crystal; system; functional; remark; base-10 logarithm of an upper limit to the limiting high-pressure rate constant k_∞ in cm³ molecule⁻¹ s⁻¹ at 100 °C; base-10 logarithm of an upper limit to the limiting high-pressure rate constant k_∞ in cm³ molecule⁻¹ s⁻¹ at 200 °C; base-10 logarithm of an upper limit to the limiting high-pressure rate constant k_∞ in cm³ molecule⁻¹ s⁻¹ at 300 °C; base-10 logarithm of an upper limit to the limiting high-pressure rate constant k_∞ in cm³ molecule⁻¹ s⁻¹ at 400 °C
the gas-phase ligand exchange NbCl5 + BH3 → NbHCl4 + BH2Cl; -; collision-limit rate theory on ωB97M-V//ωB97X-D3(BJ); "not checked against measurements; no saddle was found, and the real rate may be far lower"; -9.2; -9.2; -9.1; -9.1
gas-phase reaction Hf(CH3)2Cp2 + Si(O)(OSiH3)2 → Hf(OSi(CH3)(OSiH3)2)(CH3)Cp2; "second reactant: a molecular model of a silanone, which is an Si=O; surface modeled: silica"; collision theory for hard spheres 5 Å across; "not checked against measurements; no saddle was found, and the real rate may be far lower"; -9.7; -9.6; -9.6; -9.5